crystal; case; method; remark; log₁₀ rate constant (s⁻¹) at 200 °C; log₁₀ rate constant (s⁻¹) at 300 °C; log₁₀ rate constant (s⁻¹) at 400 °C
inward diffusion of O at the Rh(111) surface; the most weakly bound atom of an adsorbed layer of 5.3 O atoms/nm² (3 per cell), with the others left on the surface, from its most stable site on the surface to that up to 2.15 Å deep; r²SCAN+rVV10 + harmonic transition-state theory on rescaled rev-vdW-DF2 geometries and vibrations; "not checked against measurements; the slab may have a lower magnetic state"; -12.1; -7.8; -4.8
inward migration of atomic carbon at the (100) surface of iridium; carbon at 1.7 atoms per nm², moving from its lowest energy minimum at depths up to 2.15 Å to its lowest at depths of 2.15 to 4.3 Å; rev-vdW-DF2 + harmonic transition-state theory; the real surface reconstructs, unlike this one; -6.3; -3.0; -0.7